DFT results

cubic Si(110) covered by trigonal Mg3Nb6O11(11-20) / r2SCAN+rVV10 with HSE06 band edges / valence band discontinuity ΔEv (positive if higher in Mg3Nb6O11) 0.11 eV / conduction band discontinuity ΔEc (positive if higher in Mg3Nb6O11) 0.18 eV
a-HfO2 with a crystalline V3NbC4 overlayer, with 7 interfacial O atoms per nm² / r2SCAN meta-GGA (remark: a learned potential made the glass) / separated-electrode WF 5.616 eV
tetragonal FePt(001)/cubic KMgF3(100) stack / r2SCAN+rVV10 with HSE06 band edges (remark: this method failed a lab check: a barrier's change between two metals on one substrate) / Schottky barrier Φn 2.92 eV / Schottky barrier Φp 6.88 eV
a-ZrO2 with a crystalline Ni3Al overlayer, with 2 interfacial O atoms per nm² / r2SCAN meta-GGA (remark: a learned potential made the glass; this method failed its lab check) / Φm,eff 4.188 eV
I4/mmm WSi2(001) on Fm-3m PaN(100) / r2SCAN+rVV10 / work of separation W_sep 2.97 J/m^2 / smallest cross-interface atomic separation 2.73 Å / ΔΦ (WSi2 relative to PaN) 1.92 eV
a-ZrO2 with a Co3Os overlayer / r2SCAN meta-GGA (remark: a learned potential made the glass) / separated-electrode WF 4.393 eV / work of adhesion Wad for rigid separation 2.128 J/m^2
a-Nb0.8Y0.2O2.3/GaN stack / r2SCAN with hybrid band edges (remark: a learned potential made the glass; this method failed a lab check: barrier for electrons) / electron barrier height 0.852 eV
Rh2Sb/AlN(10-10) metal-semiconductor junction / r2SCAN meta-GGA / γ_int 2.17 J/m^2